First-principles data

In2GaP3 (Imm2), +1.5% uniaxial strain along [100] by LDA -> longest P–neighbour distance in the first coordination sphere 2.526 Å, mean transverse strain ε_trans -0.397 %
nickel phosphorus trisulfide (NiPS3) (C2/m), -0.5% biaxial strain in the (001) plane by r2SCAN+rVV10 -> longest P–neighbour distance in the first coordination sphere 2.162 Å, out-of-plane strain ε⊥ for the (001) orientation 0.179 %
Th2P2SeS (P21/m), at 2 GPa by r²SCAN -> longest P–neighbour distance in the first coordination sphere 3.198 Å, relative volume change -2.014 %
Sc5Al2P7 (C2/m), -2% biaxial strain in the (010) plane by r²SCAN -> longest P–neighbour distance in the first coordination sphere 2.663 Å, out-of-plane strain ε⊥ for the (010) orientation 0.887 %
GaAl3B2P6 (Cm), -3% biaxial strain in the (100) plane by GGA-PBE -> longest P–neighbour distance in the first coordination sphere 2.384 Å, out-of-plane strain ε⊥ for the (100) orientation 1.895 %
GaB4P5 (Cm), -1.2% biaxial strain in the (001) plane by GGA-PBEsol -> longest P–neighbour distance in the first coordination sphere 1.990 Å, out-of-plane strain ε⊥ for the (001) orientation 0.525 %
Mn2P2S3Se3 (Cm), -1% biaxial strain in the (001) plane by rev-vdW-DF2 -> longest P–neighbour distance in the first coordination sphere 2.228 Å, out-of-plane strain ε⊥ for the (001) orientation 0.465 %
NaGe3P3 (Pmc21) by GGA-PBE -> longest P–neighbour distance in the first coordination sphere 2.430 Å
TaNb3As2P2 (Pmm2), -2.4% biaxial strain in the (001) plane by r²SCAN -> longest P–neighbour distance in the first coordination sphere 2.536 Å, out-of-plane strain ε⊥ for the (001) orientation 2.375 %
β-Li3PO4 (Pmn21), +1.5% biaxial strain in the (100) plane by GGA-PBE -> longest P–neighbour distance in the first coordination sphere 1.564 Å, out-of-plane strain ε⊥ for the (100) orientation -1.035 %
Au4PbGeP4 (Amm2), +0.75% biaxial strain in the (010) plane by GGA-PBE -> longest P–neighbour distance in the first coordination sphere 2.382 Å, out-of-plane strain ε⊥ for the (010) orientation -0.508 %
K2NaGaP2 (Ibam), +1.5% uniaxial strain along [010] by GGA-PBE -> longest P–neighbour distance in the first coordination sphere 2.483 Å, mean transverse strain ε_trans -0.419 %
MnCoP (Pnma), -2.25% biaxial strain in the (001) plane by GGA-PBE -> longest P–neighbour distance in the first coordination sphere 2.489 Å, out-of-plane strain ε⊥ for the (001) orientation 1.663 %
B6N5P (Cm), +1.2% biaxial strain in the (001) plane by GGA-PBE -> longest P–neighbour distance in the first coordination sphere 1.863 Å, out-of-plane strain ε⊥ for the (001) orientation -0.483 %
InGa3P4 (Cm), +3.6% biaxial strain in the (100) plane by GGA-PBEsol -> longest P–neighbour distance in the first coordination sphere 2.565 Å, out-of-plane strain ε⊥ for the (100) orientation -1.660 %
Al12As9SbP2 (Pm), +2.4% biaxial strain in the (010) plane by GGA-PBE -> longest P–neighbour distance in the first coordination sphere 2.453 Å, out-of-plane strain ε⊥ for the (010) orientation -1.247 %